Computed values

With r2SCAN, we obtain for the (-111) twin boundary in monoclinic HfO2 with La substituted on a Hf site (substituting at Hf site lying 0.6 Å from the boundary plane, total charge -1, one solute atom per 1.32 nm²) (remark: not checked against measurements; no finite-size charge correction; the two grains differ in potential) an E_seg relative to a substitutional site in bulk HfO2 (negative if bound) of -0.26 eV.